DFT results

At the r2SCAN meta-GGA level, Mg2Al (space group C2/c) shows a shortest distance from Al to another atom of 2.997 Å.
According to HSE06 hybrid DFT, RbAlS2 (space group C2/c) has a shortest distance from Al to another atom of 2.250 Å.
At the r2SCAN meta-GGA level, Al3S4 (space group C2/m) shows a shortest distance from Al to another atom of 2.334 Å.